Task: estimate the harmonic transition-state theory on optB88-vdW//rev-vdW-DF2 result for the reaction Ta(HN(CH3)2)(N(CH3)2)3(NH)* → Ta(N(CH3)2)3(NH)* + HN(CH3)2* on N-terminated ε-TaN(10-11) (remark: the same calculation in rev-vdW-DF2 missed its lab check on barriers).
Answer: log10 of the forward rate constant in s⁻¹ at 200 °C 9.5, log10 of the forward rate constant in s⁻¹ at 300 °C 10.1, log10 of the forward rate constant in s⁻¹ at 400 °C 10.5 and 300 °C reverse rate constant per site at unit coverages, log10(k/s⁻¹) -11.0

Q: What does PBE0-D3(BJ) give for the gas-phase reaction GeH3(NHtBu) → GeH3(NH2) + Me2C=CH2 (remark: not checked against measurements)?
A: The Δ‡H at 298 K (one step) is 271.0 kJ/mol and the one-step activation entropy at 298 K and 1 bar is 1 J/(mol K).

Task: estimate the r2SCAN-D4//ωB97X-D3(BJ) result for the gas-phase dissociative electron attachment e⁻ + HfBr(NMe2)2 → HfBr(NMe2)⁻ + NMe2 (remark: not checked against measurements).
Answer: thermochemical threshold Eth(0 K) 3.31 eV

Task: estimate the HSE06 on r2SCAN geometries result for a Ga atom (bonded to 5 O; 3.48 Å from the defect) at interstitial H (charge -1; as H on metal; nearest metals Ga at 1.6 Å, Ga at 2.4 Å, Ga at 2.6 Å, Ga at 2.9 Å and Ga at 2.9 Å) in am-Ga2O3 (remark: such values missed their lab check; a learned potential made the glass; the structure isn't a minimum in HSE06; usually not the lowest form at this charge).
Answer: C_Q(⁷¹Ga) 11.7 MHz

Q: What does PBE0-D3(BJ)//ωB97X-D3(BJ) give for the dissociative attachment process e + MoCl4(NH2) → Cl⁻ + MoCl3(NH2) in the gas phase (remark: not checked against measurements)?
A: The thermochemical threshold Eth(0 K) is -1.02 eV.

Task: estimate the GGA-PBEsol result for F hopping between interstitial positions in α-quartz silicon dioxide (P3_221) (path: the lowest for long-range travel along one line, charge -1) (remark: a rival form or path lies close; not checked against measurements).
Answer: activation volume for migration (positive when the barrier increases with pressure) -5.9 Å³, strain derivative of the migration barrier for biaxial strain in the (001) plane (tensile positive) 42 meV/%, minimum strain derivative of the migration barrier over orientations, uniaxial stress along [100] (tensile strain positive) -2 meV/% and maximum strain derivative of the migration barrier over orientations, uniaxial stress along [100] (tensile strain positive) 28 meV/%

Task: estimate the HSE06 on r2SCAN geometries result for an H atom (neighbours Ga at 1.59 Å (which has 3 O), Zn at 1.72 Å (4 O); nearest O at 2.29 and 2.48 Å) at an O vacancy holding one H (charge 0; as H on metal; the missing O was bonded to 1 Ga and 3 Zn; nearest metals Zn at 1.6 Å, Zn at 1.7 Å, Zn at 1.8 Å, Zn at 3.5 Å and Zn at 3.5 Å) in non-crystalline In–Ga–Zn oxide with [In]:[Ga]:[Zn] = 1:3:6 (remark: a learned potential made the glass; this form is never the stable one in HSE06).
Answer: local s spin magnetization inside the PAW sphere 0.003 electrons

Task: estimate the r²SCAN result for a Zn atom (bonded to 4 O; 3.22 Å from the defect) at an O vacancy (charge 0; the missing O was bonded to 3 Ga; nearest metals Ga at 1.5 Å, Ga at 1.7 Å, Ga at 2.7 Å, Zn at 3.1 Å and Zn at 3.2 Å) in a-GaZnO (Ga:Zn = 1:1) (remark: not checked against measurements; a learned potential made the glass; with the core hole its sign may differ).
Answer: Zn 1s XPS binding energy shift (initial-state approximation) referenced to the mean of all Zn sites in the defect-free film 0.25 eV and initial-state Zn 1s core-level binding energy shift relative to the same atom in the defect-free structure -0.13 eV

Q: What does ωB97M-V//ωB97X-D3(BJ) give for gaseous Sc(SH) (name: (sulfanyl)scandium) (remark: not checked against measurements)?
A: The vertical detachment energy (VDE) of the anion is 1.19 eV.

Task: estimate the binary-encounter-Bethe (BEB) theory on Hartree-Fock orbitals with an ωB97M-V threshold result for gaseous Rh(OH)3 (name: trihydroxorhodium) (remark: not checked against measurements; Hartree-Fock's electronic state may differ from DFT's).
Answer: electron collisional ionisation rate coefficient in a Maxwellian plasma with kT_e = 2 eV 1.5e-16 m³/s, electron collisional ionisation rate coefficient in a Maxwellian plasma with kT_e = 3 eV 1.3e-15 m³/s, electron collisional ionisation rate coefficient in a Maxwellian plasma with kT_e = 5 eV 9.4e-15 m³/s and electron collisional ionisation rate coefficient in a Maxwellian plasma with kT_e = 10 eV 5.5e-14 m³/s

Q: What does a mean-field microkinetic model on rev-vdW-DF2 (worse than guessing on published processes) give for thermal ALD of Rh on Rh(111) using Rh(acac)(cod) and N2H4 (doses: 10 Pa for 2 s then 100 Pa for 10 s, with 5 s purges, acac: acetylacetonate, cod: 1,5-cyclooctadiene) (remark: this model missed its lab check; the model has no sink for the precursor's carbon, so any that stays limits growth; self-limited growth)?
A: The net Rh deposition per ALD cycle at 400 °C is 1.7 atoms/nm².

Task: estimate the PBEsol ΔSCF on r2SCAN geometries result for an O atom (bonded to 3 Al at 1.74 to 1.92 Å; 3.1 Å from the defect's centre; 3.5 Å into the amorphous Al2O3 from the electrode's outer plane) at interstitial N (1.3 Å outside the electrode's outer plane) in a stack of amorphous Al2O3 capacitor with Mo(110) electrodes and 6.2 excess O atoms per nm² (remark: atoms' shifts narrowly missed their lab check; one small model of the interface; the stack has a lower, rebuilt form; includes a wider rearrangement of the stack; the oxide's binding energies are probably too high).
Answer: EB(O 1s) relative to EF, calibrated to one measured peak 531.66 eV